Simulation summary

formula, system, theory, remark, energy relative to the bulk rutile (P42/mnm) phase and free H2O at 0 K [meV per cation]
a free-standing (101) film of 6 cation layers cut from rutile (P42/mnm) TiO2, "2×1 cell, with 3 H2O taken up on each face per 50 Å² cell", PBEsol on r2SCAN+rVV10 geometries, not checked against measurements; these methods wrongly put other TiO2 phases below rutile, -31.0